Calculated properties

With GW (G0W0 from r2SCAN), we obtain for the cadmium zinc selenide CdZn₆Se₇ (R3m) a calculated band-gap energy of 2.04 eV.